Task: estimate the r²SCAN+rVV10 result for F8 Sb2 Sn1 [C2/m] (remark: has imaginary modes; without LO-TO splitting).
Answer: highest phonon wavenumber at q = 0 (without LO–TO splitting) 504 1/cm

Task: estimate the r2SCAN result for Al1 B1 Ca1 O4 [Ccc2] (remark: without LO-TO splitting).
Answer: highest phonon wavenumber at q = 0 (without LO–TO splitting) 1383 1/cm

Q: What does r2SCAN give for Ca5 Ge3 O11 [P-1] (remark: without LO-TO splitting)?
A: The highest phonon wavenumber at q = 0 (without LO–TO splitting) is 822 1/cm.

Q: What does r²SCAN+rVV10 give for CdPo [F-43m] (remark: without LO-TO splitting)?
A: The highest phonon wavenumber at q = 0 (without LO–TO splitting) is 124 1/cm.